compound & symmetry & case & theory & emission width at 300 K (electron capture at charge -1) [eV] \\
\hline
zincblende AlP & F-43m, No. 216 & Al-site Na & hybrid DFT (HSE06) & 0.32 \\